Calculated properties

At the DFT (r2SCAN) level, orthorhombic Ca₄Pd₅PtP₆ in Immm shows a shear modulus of 47 GPa and a Young's modulus of 125 GPa.
According to r2SCAN+rVV10, orthorhombic BaMg₂Se₃ in Immm has a theoretical least direct gap of 2.30 eV.
At the hybrid DFT (HSE06) level, monoclinic monocalcium aluminate in P2₁/m shows a theoretical least direct gap of 6.89 eV.
According to DFT (PBEsol), rhombohedral Y₅Ti₃N₈ in R3̄m has a resistivity at 300 K of a square wire 8 nm wide of 45.3 μΩ cm.
According to r2SCAN+rVV10, orthorhombic Sr₂Pd₂Ge in Fdd2 has a density of 6.51 g/cm³, an energy above competing phases of -41 meV/atom, a cohesive energy of 4.11 eV/atom and a states at Fermi level of 0.10 per eV per atom.
According to r2SCAN+rVV10, the (101̄4) surface of rhombohedral Ca₂Pd₃ in R3̄m has a surface energy of 0.84 J/m².
At the r2SCAN+rVV10 level, the (131) surface of orthorhombic Nb₈Ru in Fmmm shows a work function of 4.07 eV.
According to r2SCAN+rVV10, cubic ZnSc₂S₄ in Fd3̄m has a lattice thermal conductivity along a at 300 K by the Boltzmann equation in r2SCAN of 9.62 W/(m K), a lattice thermal conductivity along b at 300 K by the Boltzmann equation in r2SCAN of 9.62 W/(m K), a lattice thermal conductivity along c at 300 K by the Boltzmann equation in r2SCAN of 9.62 W/(m K), a free path beyond which half of the heat is carried at 300 K by the Boltzmann equation in r2SCAN of 142.3 nm, a mean lattice thermal conductivity with one isotope of each element at 300 K by the Boltzmann equation in r2SCAN of 9.72 W/(m K) and a share of the heat-carrying phonons' scattering that is by four-phonon collisions at 300 K by the Boltzmann equation in r2SCAN of 6.0 %.